DFT results

Formula, Symmetry, Method, Remark, ΔE_mix vs. Ama2 GeGa2O4 and Ama2 GeAl2O4 [meV/atom]
monoclinic GeAlGaO4, Cc, HSE06, doubtful: it includes the strain energy of another functional's geometry, 1.593